At the optB88-vdW//rev-vdW-DF2 level, CH3OH* → CH3O* + H* on Mo(321) precovered with 2.7 CH2CHCH2/nm² (1.11 nm² cell) (remark: the same calculation in rev-vdW-DF2 missed its lab check on clean surfaces' barriers) shows a reaction barrier measured from the adsorbed reactant of 0.11 eV and a ΔE_a,app (covered − clean), with gas-phase reference states of 0.07 eV. At the rev-vdW-DF2 level, Si2H6* dissociation to 2 SiH3* on Ru(10-15) pre-covered with 8.9 O atoms/nm² (1.35 nm² cell) (remark: this method missed its lab check on clean surfaces' barriers; it may split as it lands; the layer rearranges into a higher form than its reference, and a lower one may exist; the search may have missed a lower arrangement of the layer) shows a reaction barrier measured from the adsorbed reactant of 0.49 eV. According to rev-vdW-DF2, CH3OH* to CH3* + OH* conversion on an acac-precovered Ir(111) surface (3.1 acac per nm²) (1.61 nm² cell, acac: acetylacetonate) (remark: this method missed its lab check on clean surfaces' barriers; the layer has a lower arrangement that the search missed; the search may have missed a lower arrangement of the layer; only an estimate, as no saddle converged) has a reaction barrier measured from the adsorbed reactant of 1.50 eV and an apparent activation energy relative to the gas-phase reactant of 1.06 eV. At the RPBE//rev-vdW-DF2 level, CH3CH2CH2CH2* → CH3CH2CHCH2* + H* on Rh(100) shows a reaction barrier measured from the adsorbed reactant of 0.26 eV. At the rev-vdW-DF2 level, the elementary step SiH4(ads) → SiH3(ads) + H(ads) on PF3-precovered (2.9 nm⁻²) δ-Ni2Si(100) with Ni termination, indexed in the b < a < c setting (1.05 nm² cell) (remark: this method missed its lab check on clean surfaces' barriers) shows a reaction barrier measured from the adsorbed reactant of 0.02 eV, an apparent activation energy relative to the gas-phase reactant of -1.63 eV and a ΔE_a,app (covered − clean), with gas-phase reference states of -0.03 eV. At the rev-vdW-DF2 level, the reaction AlH(hfac)* → Al(hfac)* + H* on Al/Cu-terminated θ-CuAl2(101) (hfac: hexafluoroacetylacetonate) (remark: this method missed its lab check) shows a reaction barrier measured from the adsorbed reactant of 0.75 eV. At the r2SCAN+rVV10//rev-vdW-DF2 level, the surface reaction SiHCl3* → SiCl3* + H* on NiSi (111), Ni/Si-terminated, carrying 1.9 EtCp per nm² beforehand (1.54 nm² cell) (remark: the same calculation in rev-vdW-DF2 missed its lab check on clean surfaces' barriers; the saddle is mainly another motion than the bond's breaking) shows a reaction barrier measured from the adsorbed reactant of 0.30 eV.